Computed values

amorphous InGaZnO4 of low density (5.53 g/cm³), 24 Ga atoms, defect-free, quenched sample 1; HSE06 on r²SCAN geometries (remark: such values missed their lab check; a learned potential made the glass); absolute gallium-71 quadrupolar coupling C_Q averaged over all gallium atoms: 16.1 MHz; mean gallium-71 quadrupolar coupling magnitude C_Q for the 20 atoms with 4 oxygen nearest neighbours: 15.8 MHz; mean gallium-71 quadrupolar coupling magnitude C_Q for the 4 atoms with 5 oxygen nearest neighbours: 17.6 MHz